Computed values

DFT (r2SCAN) predicts that CsY4BiTe4 (R-3m, No. 166) has a formation enthalpy of -1.51 eV/atom. r2SCAN+rVV10 predicts that ordered Sn0.6Ge0.4Te (R3m, No. 160) has a formation enthalpy of -0.18 eV/atom. DFT (r2SCAN) gives CsCl-type NiBe a formation enthalpy of -0.46 eV/atom. DFT (r2SCAN) predicts that KScVO4F (Pna21, No. 33) has a formation enthalpy of -3.14 eV/atom. DFT (r2SCAN) predicts that Fe2NiSi6 (Immm, No. 71) has a formation enthalpy of -0.22 eV/atom. DFT (r2SCAN) predicts that LiCu2Sn (P63/mmc, No. 194) has a formation enthalpy of -0.19 eV/atom. r2SCAN+rVV10 predicts that Hg4Ga2Te6IBr (P1, No. 1) has a formation enthalpy of -0.32 eV/atom. DFT (r2SCAN) predicts that BiBO3 (Cc, No. 9) has a formation enthalpy of -1.98 eV/atom. DFT (r2SCAN) predicts that HfTi2VCN3 (P4/mmm, No. 123) has a formation enthalpy of -1.55 eV/atom. DFT (r2SCAN) gives Cs4Zn6Ga3AlSnBi12 (R3m) (no spin) a formation enthalpy of -0.20 eV/atom. DFT (r2SCAN) predicts that AgBiS2 (C2/c, No. 15) has a formation enthalpy of -0.28 eV/atom. Experimentally, AgBiS2 (phase not stated) has a formation enthalpy of -118.6 kJ/mol (298 K, EMF). r2SCAN+U predicts that CaCo3O(PO4)3 (P21/m) has a formation enthalpy of -2.15 eV/atom. DFT (r2SCAN) gives RbSrBi (Pnma, No. 62) a formation enthalpy of -0.88 eV/atom. DFT (r2SCAN) predicts that Si2B7P7 (R3m, No. 160) has a formation enthalpy of -0.30 eV/atom. r2SCAN+U gives NiTiSi2O7 (P1) a formation enthalpy of -2.80 eV/atom. DFT (r2SCAN) gives LaSn3As4 (R-3m, No. 166) a formation enthalpy of -0.41 eV/atom. DFT (r2SCAN) predicts that Ta2MoTc2 (Cmmm, No. 65) has a formation enthalpy of -0.43 eV/atom. r2SCAN+U predicts that Cs12Cu5V6O24 (P-1, No. 2) has a formation enthalpy of -2.06 eV/atom. DFT (r2SCAN) predicts that LiSrPO4 (P63, No. 173) has a formation enthalpy of -2.92 eV/atom. DFT (r2SCAN) gives ordered Zr0.75Ti0.25N (C2/m, No. 12) a formation enthalpy of -1.90 eV/atom. DFT (r2SCAN) gives Co3P (Pnma, No. 62) a formation enthalpy of -0.17 eV/atom. DFT (r2SCAN) predicts that LiPdF5 (C2/c, No. 15) has a formation enthalpy of -1.91 eV/atom. r2SCAN+rVV10 gives HfMo2O8 (P213, No. 198) a formation enthalpy of -2.54 eV/atom. r2SCAN+U gives Fe2O3 (Pnnm) a formation enthalpy of -1.61 eV/atom. When Fe2O3 (trigonal, R-3c) is measured, the formation enthalpy is -824 kJ/mol. vdW-DF3-opt2 gives MgBeC (R3m, No. 160) a formation enthalpy of 0.06 eV/atom. r2SCAN+rVV10 gives Bi4InS7 (Cm) a formation enthalpy of -0.43 eV/atom. DFT (r2SCAN) gives tetragonal CaCl2 a formation enthalpy of -2.73 eV/atom. In experiments on CaCl2 (Pnnm), the formation enthalpy is -795.8 kJ/mol, or -2.749 eV/atom. DFT (r2SCAN) gives Na4ZnP2 (R-3m, No. 166) a formation enthalpy of -0.51 eV/atom. r2SCAN+rVV10 gives BeNbTe (Cmcm, No. 63) a formation enthalpy of -0.40 eV/atom. DFT (r2SCAN) gives V5MoGe2 (C2, No. 5) a formation enthalpy of -0.38 eV/atom. optB86b-vdW predicts that CsBa2Ir (Cmcm) has a formation enthalpy of -0.03 eV/atom. r2SCAN+U predicts that Ta2V4O9 (Pbcn, No. 60) has a formation enthalpy of -2.68 eV/atom.